First-principles data

When Cu2SiSe3 (Cc) (+1.5% biaxial strain in the (010) plane) is calculated with r²SCAN, the volume per atom is 21.1 Å3/atom.